DFT results

Within HSE06 ΔSCF on r²SCAN geometries, an O atom (neighbours Zn at 1.91 Å (which has 4 O), In at 2.04 Å (5 O), In at 2.11 Å (5 O)) in a-In–Ga–Zn–O with cation ratio In:Ga:Zn = 3:1:2 (defect-free, quenched sample 5) (remark: not checked against measurements; a learned potential made the glass) is found to have an O 1s chemical shift in binding energy, referenced to the average of all O sites in the defect-free film of -0.41 eV.
An O atom (in HMgO; bonded to H and Mg; accepting an H bond from O) of the adsorbed product of the step O-Mg(C5H5)* + H2O → O-Mg(OH)* + CpH (earlier: MgCp2 binds at O-H and loses Cp as CpH) on low-cristobalite SiO$_2$ (101) facet terminated by single silanols at 4.9/nm² (coverage 0.61 per nm²) was studied in HSE06 ΔSCF on r²SCAN+rVV10 geometries (remark: not checked against measurements; the product may have lower forms), where its E$_B$(O 1s) − E$_B$(O 1s of O bonded to 2 H in gas-phase H$_2$O) equals -2.99 eV.
An O atom (neighbours Zn at 1.98 Å (which has 4 O), Zn at 2.18 Å (4 O), In at 2.21 Å (6 O), In at 2.25 Å (6 O); 1.75 Å from the defect) at an O vacancy holding one H (charge +1; as H on metal; the missing O was bonded to 1 In, 1 Ga and 2 Zn; nearest metals Ga at 1.9 Å, Zn at 2.0 Å, In at 2.1 Å, Zn at 2.6 Å and Ga at 3.5 Å) in amorphous InGaZnO$_4$ quenched at 270 K/ps was studied in HSE06 ΔSCF on r²SCAN geometries (remark: not checked against measurements; a learned potential made the glass; without the cell's charged background, about 0.2 eV higher per unit of positive charge), where its O 1s chemical shift in binding energy, referenced to the average of all O sites in the defect-free film equals -0.31 eV.
An O atom (neighbours Ga at 1.82 Å (which has 4 O), Zn at 1.88 Å (4 O), Zn at 2.01 Å (4 O), Ga at 2.22 Å (5 O); 3.53 Å from the defect) at an O vacancy (charge +2; the missing O was bonded to 2 In and 2 Zn; nearest metals Zn at 1.8 Å, Zn at 2.1 Å, In at 2.3 Å, In at 2.7 Å and Ga at 3.3 Å) in amorphous In-Ga-Zn oxide (In:Ga:Zn = 2:1:1) was studied in r²SCAN ΔSCF (remark: not checked against measurements; a learned potential made the glass; includes a lasting rearrangement of the glass; without the cell's charged background, about 0.2 eV higher per unit of positive charge), where its O 1s chemical shift in binding energy, referenced to the average of all O sites in the defect-free film equals 0.37 eV.
Within PBEsol ΔSCF on HSE06 geometries, an O atom (bonded to 2 Si at 1.61 Å with an angle of 148°; 4.0 Å into the amorphous SiO2 from the interface at the C face (000-1) of 4H-SiC) in a stack of SiO$_2$/4H-SiC stack with (0001) and (000-1) interfaces (model 4) (remark: atoms' shifts narrowly missed their lab check; one small model of the interface) is found to have an O 1s CLS vs. mean BE inside a-SiO$_2$ of 0.17 eV, an initial-state contribution to the O 1s core-level shift relative to the mean line inside the amorphous SiO$_2$ of 0.14 eV and a final-state (relaxation) component of the O 1s chemical shift referenced to the mean peak position inside the amorphous SiO$_2$ of 0.03 eV.
An O atom (bonded to 2 Ti at 2.02 to 2.19 Å and 2 Zr at 2.14 to 2.23 Å; 1.6 Å into the orthorhombic Hf0.5Zr0.5O2 from the electrode's outer plane that the polarization points away from) in a stack of orthorhombic Hf$_{0.5}$Zr$_{0.5}$O$_2$ capacitor with TiN(111) electrodes and an excess of 5.6 oxygen atoms per nm² was studied in PBEsol ΔSCF on r²SCAN geometries (remark: atoms' shifts narrowly missed their lab check; one small model of the interface; the oxide has a head-to-head domain wall; the shift's zero is unsure by a few tenths of an eV), where its O 1s CLS (ref. mean BE in o-Hf$_{0.5}$Zr$_{0.5}$O$_2$, 3–5.5 Å away from the metal) equals -1.02 eV, its initial-state part of the O 1s shift (relative to the mean line 3 to 5.5 Å from the metal in the orthorhombic Hf0.5Zr0.5O2) equals -0.50 eV and its final-state (screening) part of the O 1s shift (relative to the mean line 3 to 5.5 Å from the metal in the orthorhombic Hf0.5Zr0.5O2) equals -0.52 eV.
Within HSE06 ΔSCF on r²SCAN geometries, a random atom in amorphous Ga-Zn oxide (Ga:Zn = 2:1) (defect-free) (remark: not checked against measurements; a learned potential made the glass) is found to have a shift in O 1s core-electron binding energy (ΔCEBE) from the O average of the film without defects, maximum of 16 sites of 0.58 eV, a 1σ scatter in ΔE$_B$(O 1s) over 16 sites of 0.42 eV, an O 1s core-level shift (CLS) from the mean O 1s binding energy of the defect-free film, averaged over the 8 sites with 2 Ga and 1 Zn nearest neighbours of -0.15 eV, an O 1s core-level shift (CLS) from the mean O 1s binding energy of the defect-free film, averaged over the 3 sites with 1 Ga and 2 Zn nearest neighbours of -0.48 eV, a mean Zn 2p binding energy of 4 sites minus that of all Zn atoms in the defect-free film of -0.05 eV and a XPS binding-energy shift of Zn 2p from the zinc average in the defect-free film (lowest value among 4 sites) of -0.15 eV.
Within HSE06 ΔSCF, an O atom (bonded to 1 Si at 1.62 Å and 2 Hf at 2.14 to 2.17 Å; 0.5 Å into the amorphous HfO2 from the SiO2/HfO2 interface nearest the channel's upper face) in a stack of HfO$_2$-on-SiO$_2$ dielectric stack on the (110) surface of silicon (remark: atoms' shifts narrowly missed their lab check; one small model of the interface; includes this model's interface dipole) is found to have an O 1s core-electron binding-energy shift ΔE$_b$ against the interior average of the amorphous SiO$_2$ on the top face of the channel of -0.49 eV.